Compound	Space group	Method	Result
Ti4NiZn5	P4/mmm, #123	DFT-r2SCAN	elastic stiffness constant C11 187 GPa; elastic stiffness constant C12 68.1 GPa; elastic stiffness constant C13 109 GPa; elastic stiffness constant C33 154 GPa; elastic stiffness constant C44 113 GPa; elastic stiffness constant C66 60.5 GPa
Sc3MnGa3Ge2	P-62m, #189	DFT-r2SCAN	elastic stiffness constant C11 159 GPa; elastic stiffness constant C12 50.3 GPa; elastic stiffness constant C13 67.4 GPa; elastic stiffness constant C33 165 GPa; elastic stiffness constant C44 78.1 GPa
SrIrF6	R-3, #148	DFT-r2SCAN	elastic stiffness constant C15 -6.6 GPa
Cr3CoAs4	P2/m, #10	DFT-r2SCAN	elastic stiffness constant C44 46.3 GPa; elastic stiffness constant C55 92.7 GPa; elastic stiffness constant C66 91.1 GPa; elastic stiffness constant C15 0.8 GPa; elastic stiffness constant C25 0.9 GPa; elastic stiffness constant C35 -2.1 GPa